SevenNet-0 (machine-learned potential) predicts that FeHI (space group P63/mmc) (remark: not the ground state; doubtful: it relaxed to a cell whose proportions differ from the given one's by over 8%) has an average volume per atom of 18.5 Å³/atom. GGA-PBE predicts that MgMn2Se3 (space group Cmcm) (+1.5% biaxial strain in the (001) plane) has a max. atomic spin moment ms of 4.044 Bohr magnetons, a total energy per atom referenced to zero strain of 3.217 meV/atom and a mean in-plane stress (negative in compression) of 1.775 GPa. GGA-PBE gives B20 cobalt monosilicide a lowest ω_opt(Γ) (< 0 if imaginary) of 187.7 cm⁻¹. HSE06@PBE gives rhombohedral ordered AlP0.5As0.5 (space group R3m) (+3% biaxial strain in the (0001) plane, other dimensions held) a theoretical electronic band gap of 2.12 eV. PET-OMat-S (machine-learned potential) predicts that cubic Pb3Tl (space group Fm-3m) has an average volume per atom of 31.7 Å³/atom. GGA-PBEsol gives orthorhombic O5SbTa (space group Pmc2_1) an average volume per atom of 13.7 Å³/atom. r2SCAN+D3(BJ)-ATM gives trigonal AlAs2Ga2P (space group P3m1) (+1% biaxial strain in the (0001) plane) (remark: without LO-TO splitting) a top zone-centre optical mode of 435 cm⁻¹. PET-OMat-S (machine-learned potential) gives rhombohedral ordered Hf0.6Zr0.4N (space group R-3m) an average volume per atom of 11.8 Å³/atom. GGA-PBE gives tetragonal O6RuSr2Ti (space group I4/m) a lattice parameter along the a axis of 5.570 Å, a lattice parameter c of 7.889 Å, a crystallographic density Dx of 5.702 g cm⁻³ and a mean nearest-neighbor separation of 2.114 Å. MS2 gives trigonal Ga5GePb2 (space group P3m1) an electronic DOS in a window of about ±0.2 eV centered on the Fermi energy of 0.417 states/eV per atom. r²SCAN predicts that orthorhombic ordered W0.5Mo0.5O3 (space group Imma) has a d_max from Mo to its first coordination shell of 1.897 Å. GGA-PBEsol gives rhombohedral NaPt2S3 (space group R-3m) (remark: doubtful) an εs of 13.6. SevenNet-l3i5 (machine-learned potential) predicts that monoclinic HfN8TiZr6 (space group P2/m) (+3% uniaxial strain along [010], other dimensions held) has a total energy per atom referenced to zero strain of 12.65 meV/atom and a uniaxial stress (tension positive) of 10.98 GPa. GGA-PBEsol gives rhombohedral nickelous oxide (NiO) (space group R-3m) (+2% uniaxial strain along [11-20], other dimensions held) a magnetic moment per atom of 0.00 μB per atom. LAK predicts that TiSnSi2O8 (space group P3) (at 4 GPa) has an electron band mass of 1.10 m_0. HSE06@PBE gives rhombohedral Al3O6Y (space group R3) (on the lattice of InAl3O6) a theoretical Eg (direct) of 7.282 eV.